DFT results

[DD-RSH-CAM] germanium (Ge), Ag interstitial: nearest-neighbor Ag-Ge distance (charge state +1) = 2.59 Å